HSEsol gives a (1 0 0)-oriented surface of EuRh2Ge2 in I4/mmm (4.1 Å thick layer) (remark: doubtful: it includes the strain energy of another functional's geometry) a surface energy per unit area of 1.61 J/m². PBEsol predicts that the (101) surface of YNi2Cu4 in I4/mmm (3.8 Å film) has a surface energy per unit area of 1.96 J/m². vdW-DF2 gives a (1 1 0)-oriented surface of PdAgZn2 in P4/mmm (4.0 Å thick layer) (remark: doubtful: it includes the strain energy of another functional's geometry) a surface energy per unit area of 0.71 J/m². PBEsol predicts that a (1 0 0)-oriented surface of YPd2Ge2 in I4/mmm (6.3 Å thick layer) has a surface energy per unit area of 1.50 J/m².